The reaction Zn-O-H* + ZnEt2 → Zn-O-ZnEt* + C2H6 (next cycle's ligand exchange; following O-H* + ZnMe2 → O-ZnMe* + CH4 and then O-ZnMe* + H2O → O-Zn(OH)* + CH4; the grafted Zn is bonded to one O and one OH of the surface) on low-cristobalite SiO2(101) carrying 4.9 single (Q³) SiOH groups per 100 Å² (1.63 nm² cell) was studied in transition-state theory on RPBE//r²SCAN+rVV10 (remark: r2SCAN+rVV10 missed its lab check on barriers; a barrierless path may exist; the reference surface relaxed to a lower form), where its log10(r/s⁻¹) per free site from the gas at 1 Torr and 100 °C equals -17.5, its log10(r/s⁻¹) per free site from the gas at 1 Torr and 200 °C equals -13.6, its log10(r/s⁻¹) per free site from the gas at 1 Torr and 300 °C equals -11.1 and its log10(r/s⁻¹) per free site from the gas at 1 Torr and 400 °C equals -9.3. Within transition-state theory on rev-vdW-DF2//r²SCAN+rVV10, the etch step (*Ge)GeHF2 + HCl(g) → *GeH + GeHClF2(g) (HCl breaking the last Ge-Ge back bond) on Ge(111), with one H on each top Ge atom (1.25 nm² cell) (remark: r2SCAN+rVV10 missed its lab check on barriers) is found to have a log10(r/s⁻¹) for barrier crossing per vacant site from the gas at 1 Torr and 25 °C of -17.4, a log10(r/s⁻¹) for barrier crossing per vacant site from the gas at 1 Torr and 250 °C of -8.6, a log10(r/s⁻¹) for barrier crossing per vacant site from the gas at 1 Torr and 600 °C of -3.8, a log10 of the rate constant in s⁻¹ for reaction from the adsorbed state at 25 °C of -12.1, a log10 of the rate constant in s⁻¹ for reaction from the adsorbed state at 250 °C of -1.8 and a log10 of the rate constant in s⁻¹ for reaction from the adsorbed state at 600 °C of 3.7.